With r2SCAN, we obtain for Os on Hf's site in monoclinic HfO2 (P21/c) (net spin 0 μB at charge -2 and 1 μB at charge -3) (remark: a lower electronic state was found; one charge is never the lowest (negative U); one vibration describes it poorly; the carrier changes its orbital on the way; from an extrapolated curve; such barriers missed their lab check, and real ones can be far lower) an electron capture barrier from Marcus theory (initial charge state -2) of 0.37 eV. With DD-r2SCAN, we obtain for a vacancy of O in α-quartz SiO2 (P3221) (net spin 0 μB at charge +2 and 1 μB at charge +1) (remark: one charge is never the lowest (negative U); other motions may carry the capture; the carrier changes its orbital on the way; one vibration describes it poorly; such barriers missed their lab check, and real ones can be far lower) an electron capture barrier from Marcus theory (initial charge state +2) of 0.77 eV. Calculations on a substitutional Ag impurity at the Si site in 4H-silicon carbide (P63mc) (on the hexagonal site of Si, net spin 2 μB at charge -1 and 1 μB at charge -2) with HISS (remark: the spin is unsure; such barriers missed their lab check, and real ones can be far lower) yield an electron capture barrier from Marcus theory (initial charge state -1) of 0.96 eV. Calculations on substitutional Mn in silicon (net spin 3 μB at charge 0 and 4 μB at charge -1) with r2SCAN (remark: may be a broken-symmetry spin state; the carrier changes its orbital on the way; other motions may carry the capture; such barriers missed their lab check, and real ones can be far lower) yield a hole capture barrier from Marcus theory (initial charge state -1) of 0.67 eV. With r2SCAN, we obtain for an interstitial C atom in beta-silicon nitride (net spin 2 μB at charge 0 and 1 μB at charge -1) (remark: the carrier changes its orbital on the way; such barriers missed their lab check, and real ones can be far lower) a hole capture barrier from Marcus theory (initial charge state -1) of 0.04 eV. With r2SCAN, we obtain for an O vacancy defect in α-aluminum oxide (net spin 1 μB at charge -1 and 0 μB at charge -2) (remark: one charge is never the lowest (negative U); one charge would lose its carrier to a band; from an extrapolated curve; such barriers missed their lab check, and real ones can be far lower) an electron capture barrier from Marcus theory (initial charge state -1) of 0.35 eV. With r2SCAN, we obtain for Co on Ge's site in diamond-cubic Ge (Fd-3m) (net spin 1 μB at charge 0 and 2 μB at charge -1) (remark: may be a broken-symmetry spin state; depends on the cell's size; the carrier changes its orbital on the way; such barriers missed their lab check, and real ones can be far lower) an electron capture barrier from Marcus theory (initial charge state 0) of 0.68 eV and a hole capture barrier from Marcus theory (initial charge state -1) of 0.18 eV. With r2SCAN, we obtain for a substitutional Fe impurity at the Ga site in monoclinic gallium(III) oxide (on the Ga site with 6 O neighbours at a mean 2.00 Å, net spin 4 μB at charge +1 and 5 μB at charge 0) (remark: the spin is unsure; from an extrapolated curve; such barriers missed their lab check, and real ones can be far lower) an electron capture barrier from Marcus theory (initial charge state +1) of 0.66 eV. With HSE06, we obtain for an interstitial H atom in hexagonal lanthana (P-3m1) (net spin 1 μB at charge 0 and 0 μB at charge -1, in a metastable form at charge 0) (remark: one charge is never the lowest (negative U); the host also self-traps holes; such barriers missed their lab check, and real ones can be far lower) a hole capture barrier from Marcus theory (initial charge state -1) of 0.05 eV. With DD-r2SCAN, we obtain for an In vacancy defect in bixbyite indium(III) oxide (Ia-3) (on the In site with 6 O neighbours at a mean 2.19 Å, net spin 3 μB at charge +2 and 2 μB at charge +1) (remark: the same atoms are lower as another defect; the spin is unsure; the host also self-traps holes; such barriers missed their lab check, and real ones can be far lower) a hole capture barrier from Marcus theory (initial charge state +1) of 0.00 eV. With r2SCAN, we obtain for a substitutional Ga impurity at the Hf site in HZO (Pc) (net spin 1 μB at charge -2 and 0 μB at charge -3) (remark: one charge is never the lowest (negative U); the same atoms are lower as another defect; from an extrapolated curve; such barriers missed their lab check, and real ones can be far lower) an electron capture barrier from Marcus theory (initial charge state -2) of 0.27 eV. Calculations on a substitutional Mn impurity at the Ga site in gallium(III) nitride (net spin 3 μB at charge +1 and 4 μB at charge 0) with DD-r2SCAN (remark: such barriers missed their lab check, and real ones can be far lower) yield an electron capture barrier from Marcus theory (initial charge state +1) of 1.59 eV and a hole capture barrier from Marcus theory (initial charge state 0) of 0.06 eV.